First-principles data

BaSnI4 in P2/c; r²SCAN's bands fitted to HSE06's (with spin-orbit coupling); Eg of the adopted band structure in HSE06 with spin-orbit interaction: 3.01 eV
monoclinic CdCu2GeS2Te2 in C2, temperature: 600, bands: hse06, carriers: holes, doping: 19; r²SCAN's bands fitted to HSE06's (with spin-orbit coupling); Eg of the adopted band structure in HSE06 with spin-orbit interaction: 1.02 eV
rhombohedral GeInSe in R-3m, temperature: 600, bands: hse06, carriers: holes, doping: 19; r²SCAN's bands fitted to HSE06's (with spin-orbit coupling); Eg of the adopted band structure in HSE06 with spin-orbit interaction: 0.76 eV
trigonal Bi4In2S9 in P-3c1; r²SCAN's bands fitted to HSE06's (with spin-orbit coupling); Eg of the adopted band structure in HSE06 with spin-orbit interaction: 0.86 eV
pyrite-type CdSe2 in Pa-3; r²SCAN's bands fitted to HSE06's (with spin-orbit coupling); Eg of the adopted band structure in HSE06 with spin-orbit interaction: 1.46 eV
cubic Cu3Te4V in P-43m; r²SCAN's bands fitted to HSE06's (with spin-orbit coupling); Eg of the adopted band structure in HSE06 with spin-orbit interaction: 1.14 eV
tetragonal Ag2MgSiTe4 in I-4, temperature: 600, bands: hse06, carriers: electrons, doping: 19; r²SCAN's bands fitted to HSE06's (with spin-orbit coupling); Eg of the adopted band structure in HSE06 with spin-orbit interaction: 1.55 eV
trigonal ordered Mg0.2Zn0.8Se in P3m1; r²SCAN's bands fitted to HSE06's (with spin-orbit coupling); Eg of the adopted band structure in HSE06 with spin-orbit interaction: 2.38 eV
Ba3W2O9 in R-3c; r²SCAN's bands fitted to HSE06's (with spin-orbit coupling); Eg of the adopted band structure in HSE06 with spin-orbit interaction: 4.98 eV
orthorhombic CdInSbTe in Pmn21, temperature: 600, bands: hse06, carriers: electrons, doping: 19; r²SCAN's bands fitted to HSE06's (with spin-orbit coupling); Eg of the adopted band structure in HSE06 with spin-orbit interaction: 0.65 eV
tetragonal As4BeSi2Zn in I-4; r²SCAN's bands fitted to HSE06's (with spin-orbit coupling); Eg of the adopted band structure in HSE06 with spin-orbit interaction: 1.66 eV
monoclinic O5Te2 in P21; r²SCAN's bands fitted to HSE06's (with spin-orbit coupling); Eg of the adopted band structure in HSE06 with spin-orbit interaction: 3.25 eV
rhombohedral O3PbSn in R-3; r²SCAN's bands fitted to HSE06's (with spin-orbit coupling); Eg of the adopted band structure in HSE06 with spin-orbit interaction: 4.00 eV
Cu2InGaTeS3 in P1; r²SCAN's bands fitted to HSE06's (with spin-orbit coupling); Eg of the adopted band structure in HSE06 with spin-orbit interaction: 1.34 eV
trigonal MoSeTe in P-3m1; r²SCAN's bands fitted to HSE06's (with spin-orbit coupling); Eg of the adopted band structure in HSE06 with spin-orbit interaction: 0.93 eV
orthorhombic Al2N2O3SiSr in P212121; r²SCAN's bands fitted to HSE06's (with spin-orbit coupling); Eg of the adopted band structure in HSE06 with spin-orbit interaction: 5.29 eV
tetragonal BiGa2S4 in P4/nnc; r²SCAN's bands fitted to HSE06's (with spin-orbit coupling); Eg of the adopted band structure in HSE06 with spin-orbit interaction: 2.39 eV
BiSb3Te6 in R3m; r²SCAN's bands fitted to HSE06's (with spin-orbit coupling); Eg of the adopted band structure in HSE06 with spin-orbit interaction: 0.12 eV
tetragonal HgLi2SiTe4 in I-42m; r²SCAN's bands fitted to HSE06's (with spin-orbit coupling); Eg of the adopted band structure in HSE06 with spin-orbit interaction: 1.31 eV
MgZnSeS in P3m1; r²SCAN's bands fitted to HSE06's (with spin-orbit coupling); Eg of the adopted band structure in HSE06 with spin-orbit interaction: 3.01 eV
rhombohedral C60 polymer (C); r²SCAN's bands fitted to HSE06's (with spin-orbit coupling); Eg of the adopted band structure in HSE06 with spin-orbit interaction: 1.32 eV
tetragonal ordered Cd0.2Zn0.8Se in I-4m2; r²SCAN's bands fitted to HSE06's (with spin-orbit coupling); Eg of the adopted band structure in HSE06 with spin-orbit interaction: 2.04 eV
rock-salt CdS in Fm-3m; r²SCAN's bands fitted to HSE06's (with spin-orbit coupling); Eg of the adopted band structure in HSE06 with spin-orbit interaction: 1.23 eV
monoclinic GaI8Nb in C2/m, temperature: 600, bands: hse06, carriers: holes, doping: 19; r²SCAN's bands fitted to HSE06's (with spin-orbit coupling); Eg of the adopted band structure in HSE06 with spin-orbit interaction: 1.48 eV
wurtzite-derived Mg2N3P; r²SCAN's bands fitted to HSE06's (with spin-orbit coupling); Eg of the adopted band structure in HSE06 with spin-orbit interaction: 5.09 eV
orthorhombic MgN2Si in Pna21; r²SCAN's bands fitted to HSE06's (with spin-orbit coupling); Eg of the adopted band structure in HSE06 with spin-orbit interaction: 5.56 eV
antifluorite Mg2Si; r²SCAN's bands fitted to HSE06's (with spin-orbit coupling); Eg of the adopted band structure in HSE06 with spin-orbit interaction: 0.55 eV
trigonal Pt2Se3Tl in P-3m1; r²SCAN's bands fitted to HSE06's (with spin-orbit coupling); Eg of the adopted band structure in HSE06 with spin-orbit interaction: 0.50 eV
orthorhombic CdMg2Se3 in Cmc21, temperature: 900, bands: hse06, carriers: holes, doping: 19; r²SCAN's bands fitted to HSE06's (with spin-orbit coupling); Eg of the adopted band structure in HSE06 with spin-orbit interaction: 2.85 eV
Ge3As2P in C2/m; r²SCAN's bands fitted to HSE06's (with spin-orbit coupling); Eg of the adopted band structure in HSE06 with spin-orbit interaction: 1.59 eV
cubic Au3Lu3Sb4 in I-43d; r²SCAN's bands fitted to HSE06's (with spin-orbit coupling); Eg of the adopted band structure in HSE06 with spin-orbit interaction: 0.92 eV
rhombohedral ordered In0.5Ga1.5O3 in R3, temperature: 900, bands: hse06, carriers: electrons, doping: 19; r²SCAN's bands fitted to HSE06's (with spin-orbit coupling); Eg of the adopted band structure in HSE06 with spin-orbit interaction: 3.94 eV